Calculated properties

diamond-cubic Ge (space group Fd-3m, cubic), (V_{Ge} + Bi_{Ge}) complex, at the measured lattice, charge -2, spin 1/2, about Cs symmetry, nucleus: Ge with 3 Ge at 2.44 to 2.45 Å and 1 Bi at 2.73 Å, 4.62 Å from the atom with the most spin, mean of 2 alike by DD-PBE0 on HSE06 geometries (remark: probably depends on the cell's size; sensitive to the k-mesh; the isotropic part lacks core polarization) -> isotropic ⁷³Ge hyperfine coupling a -1.89 MHz, axial ⁷³Ge hyperfine coupling b (A∥ = a + 2b) -1.20 MHz
rutile GeO2, (V_{O} + F_{O}) complex, charge 0, spin 1/2, about C2v symmetry, nucleus: Ge with 4 O at 1.87 to 1.99 Å, with the most spin, mean of 2 alike by DD-PBE0 on HSE06 geometries (remark: the isotropic part lacks core polarization) -> isotropic ⁷³Ge hyperfine coupling a -838 MHz, axial ⁷³Ge hyperfine coupling b (A∥ = a + 2b) -4.44 MHz